{"formula": "Mg2VO4", "sg": "C2/m", "xc": "DFT-r2SCAN", "formation energy [eV/atom]": -2.73}